First-principles data

revPBE gives InGa3N4 (Cm) an average volume per atom of 13.2 Å³ per atom.

PET-OMat-S (machine-learned potential) gives Rb₂AgMnF₆ (#225) (-1.6% uniaxial strain along [111]) an average volume per atom of 16.7 Å³ per atom.